With LAK, we obtain for Pb substituting for Sn in ZrSnS3Se (space group Imm2) (1 in 4) a calculated energy separation between the highest filled and lowest empty states of 0.000 eV. With HSE06+D3(BJ), we obtain for Ti substituting for Ga in GaS (gallium(II) sulfide) (space group No. 166) (sublattice concentration 1/14) a calculated energy separation between the highest filled and lowest empty states of 1.890 eV, a net magnetic moment of the simulation cell (spin only) of 1 Bohr magnetons and a maximum site-projected spin moment of 0.871 Bohr magnetons. Calculations on CdHg3ZnSe5 (space group Imm2) with DFT (PBEsol) yield a calculated energy separation between the highest filled and lowest empty states of 0.000 eV. With SOGGA11, we obtain for a neutral As-on-Ga antisite (site 6 of 8) in Ga$_8$P$_2$As$_3$Sb$_3$ (space group No. 6) (simulation box of 32 atoms) a calculated energy separation between the highest filled and lowest empty states of 0.000 eV.